Computed values

At the r2SCAN level, Ti2CBi (R-3m, no. 166) shows a permittivity at 633 nm (ε1) of -4.8 and a permittivity at 633 nm (ε2) of 21.

According to r2SCAN, Ca2Cu4ZnSi3 (P-4m2, no. 115) has a permittivity at 633 nm (ε1) of -8.0 and a permittivity at 633 nm (ε2) of 11.